Computed values

YZrIn2 (Fm-3m) / SevenNet-l3i5 (machine-learned potential) / lowest optical phonon at the zone centre (negative if imaginary) 105.9 cm⁻¹
Ta4CP2N (P-3m1) / PET-OMat-S (machine-learned potential) / lowest optical phonon at the zone centre (negative if imaginary) 83.04 cm⁻¹
BiAg<sub>2</sub>GaS<sub>4</sub> (bismuth silver gallium sulfide) (I-4) / MACE-MPA-0 (machine-learned potential) / lowest optical phonon at the zone centre (negative if imaginary) 24.81 cm⁻¹
S (sulfur) (Cmme), P = 4 GPa / DFT (LDA) / lowest optical phonon at the zone centre (negative if imaginary) 109.0 cm⁻¹